a free-standing (101) film of 5 cation layers cut from tetragonal (P42/nmc) HfO2, indexed on a 3.6 × 3.6 × 5.2 Å cell, at -3% biaxial strain, bare; r2SCAN+rVV10 (remark: not checked against measurements); layer-averaged cation Bader charge (cation layer 1 from the surface, mean of top and bottom): 2.67 e; layer-averaged cation Bader charge (cation layer 2 from the surface, mean of top and bottom): 2.68 e; layer-averaged cation Bader charge (cation layer 3 from the surface, mean of top and bottom): 2.67 e